First-principles data

When MgGa4O7 (space group C2/c) (at 3 GPa) is calculated with DFT-PBEsol, the lowest optical-branch frequency at the BZ center (negative for an imaginary mode) is 44.20 cm^-1, the ⟨ε∞⟩ is 3.496 and the mean long-wavelength refractive index is 1.870.
We ran DFT-PBEsol on AlGaCu2O4 (space group Pnnm) and found that its electron band mass is 0.56 m₀.
We ran rev-vdW-DF2 on MgAg2SiSe4 (space group I-42m) (-1.5% uniaxial strain along [001]) and found that its calculated bandgap is 0.70 eV.
We ran DFT-HSE06 on KCsBrI (space group R3m) ([0001] axis strained uniaxially by -1%) and found that its calculated bandgap is 4.81 eV.
We ran PBEsol+DMFT on CsCl-type iron monosilicide ((110)-plane biaxial strain: +2%) and found that its largest long-lived d-shell local moment in the paramagnetic state is 0.136 μ_B, its max. instantaneous d moment is 1.565 μ_B and its quasiparticle mass enhancement is 1.324.
When ZnCd4SeTe4 (space group I-4m2) is calculated with r2SCAN0, the calculated Eg^dir is 2.364 eV.
We ran DFT-PBEsol on TaCs2SCl5 (space group I4mm) and found that its electron band mass is 1.69 m₀.
We ran DFT-HSE06 on ordered In0.4Sc0.6N (space group R3m) and found that its calculated Eg^dir is 2.448 eV.
When indium orthotantalate (InTaO4) (space group C2/m) ([010] axis strained uniaxially by +1.5%) is calculated with DFT-PBEsol, the ΔE vs. the undeformed cell is 2.169 meV/atom and the uniaxial stress σ (positive in tension) is 3.264 GPa.
We ran PET-OMat-S (machine-learned potential) on Ni7Co (space group Fm-3m) and found that its lowest optical-branch frequency at the BZ center (negative for an imaginary mode) is 141.0 cm^-1.
When TaAs2 (space group P6422) is calculated with DFT-HSE06, the formation energy from the elements is -0.16 eV per atom.
We ran SevenNet-0 (machine-learned potential) on FeRbSe2 (space group I-4m2) (remark: not the ground state; without LO-TO splitting) and found that its maximum zone-center phonon frequency (no LO-TO splitting) is 203 cm^-1.
When MoNb2Si2 (space group P4/mbm) is calculated with DFT-r2SCAN, the mean atomic volume is 15.3 A^3/atom.
When SbN9 (space group R-3) (at 8 GPa) is calculated with GW (G0W0@PBEsol), the calculated Eg^dir is 3.304 eV.
When V2MgTe4 (space group C2/m) is calculated with DFT-PBEsol, the G_VRH is 28.73 GPa, the Young's modulus E in the Hill approximation is 72.68 GPa, the maximum local spin moment is 1.986 μ_B, the Hill-averaged Poisson ratio is 0.265, the vL (polycrystal) is 3.825 km/s and the S-wave velocity of the polycrystalline material is 2.163 km/s.
When PtCa2YBa (space group P4/mmm) is calculated with DFT-PBEsol, the lowest optical-branch frequency at the BZ center (negative for an imaginary mode) is 41.26 cm^-1.
When MoNiAl2 (space group Fm-3m) (+3% biaxial strain in the (001) plane, other dimensions held) is calculated with DFT-HSE06 (remark: without LO-TO splitting), the maximum zone-center phonon frequency (no LO-TO splitting) is 301 cm^-1.
We ran SOGGA on InZnLuY (space group I4/mmm) and found that its average DOS within approximately ±0.4 eV of the Fermi level is 0.624 states/eV per atom and its enthalpy of mixing ΔH_mix from the P4/mmm end members Y2ZnIn and Lu2ZnIn is 0.175 meV/atom.
When Al2Cs2Sb2S (space group C2/m) is calculated with PBEsol0, the calculated bandgap is 2.04 eV.
We ran r2SCAN+SOC on Cu2Rh4Sc2B (space group I4/mmm) and found that its mean atomic volume is 13.6 A^3/atom.
We ran DFT-r2SCAN on CsKPH (space group P3m1) and found that its formation energy from the elements is -0.40 eV per atom.
When GaAl2P3Ge3S3 (space group P31m) is calculated with PET-OMat-S+D3(BJ) (machine-learned potential), the mean atomic volume is 21.1 A^3/atom.
We ran DFT (LDA) on ZrAg3KSe4 (space group P-43m) ([110] axis strained uniaxially by +1.6%) and found that its ΔE vs. the undeformed cell is -0.080 meV/atom and its uniaxial stress σ (positive in tension) is -0.059 GPa.
We ran r2SCAN+rVV10 on Cr2NbC2N (space group Amm2) and found that its average DOS within approximately ±0.4 eV of the Fermi level is 0.352 states/eV per atom.